First-principles data

## Zr3Si3N8 (R-3m)
LDA results
remark: doubtful: it includes the strain energy of another functional's geometry
mixing energy relative to Si3N4 and Zr3N4 in the Fd-3m structure: 290.8 meV atom⁻¹